monoclinic ZrO₂, nitrogen-titanium pair (N(O)–Ti(Zr)), charge 0, spin 1/2, on the O site with 3 Zr at a mean 2.09 Å, about C1 symmetry, nucleus: Zr with 6 O at 2.05 to 2.25 Å and 1 N at 2.18 Å, 2.18 Å from the atom with the most spin; HSE06 (remark: hardly checked against measurements for such a metal; this charge is never the stable one; the isotropic part is numerically unsure by about 3 MHz; the isotropic part lacks core polarization); a_iso(⁹¹Zr): 11.2 MHz